{"compound": "AlCr2WO8", "space_group": "Imm2, #44", "system": "element: Cr", "method": "PBEsol+U+V", "average Hubbard interaction ⟨U⟩ by the linear-response (LR) method [eV]": 7.46, "mean linear-response V (metal–ligand) [eV]": 1.39, "d-orbital contribution to the valence band maximum from PBEsol+U+V [%]": 14}
{"compound": "LaCoO3", "space_group": "P-1", "system": "element: Co", "method": "PBEsol+U+V", "average Hubbard interaction ⟨U⟩ by the linear-response (LR) method [eV]": 7.67, "mean linear-response V (metal–ligand) [eV]": 1.02, "d-orbital contribution to the valence band maximum from PBEsol+U+V [%]": 7}
{"compound": "GdFeO3-type YTiO3", "system": "element: Ti", "method": "PBEsol+U+V", "average Hubbard interaction ⟨U⟩ by the linear-response (LR) method [eV]": 5.55, "mean linear-response V (metal–ligand) [eV]": 1.08, "d-orbital contribution to the valence band maximum from PBEsol+U+V [%]": 69}
{"compound": "Ca2Ni3F12", "space_group": "R-3, #148", "system": "element: Ni", "method": "PBEsol+U+V", "average Hubbard interaction ⟨U⟩ by the linear-response (LR) method [eV]": 7.36, "mean linear-response V (metal–ligand) [eV]": 1.11, "d-orbital contribution to the valence band maximum from PBEsol+U+V [%]": 24}